{"compound": "Zr2Rh2Ag", "space_group": "P4/mbm", "method": "DFT (r2SCAN)", "density of states within about 0.4 eV of the Fermi level [states/eV per atom]": 0.640}
{"compound": "YPd3Au4", "space_group": "Immm", "system": "(100) surface, 7.9 Å film", "method": "r2SCAN+SOC", "density of states within about 0.2 eV of the Fermi level [states/eV per atom]": 0.376}